Simulation summary

Compound; Space group; System; Functional; Volume [Å³ per atom]
B₂Fe₃Ni; Cmcm, No. 63; -1% biaxial strain in the (001) plane; PET-OMat-S (machine-learned potential); 8.9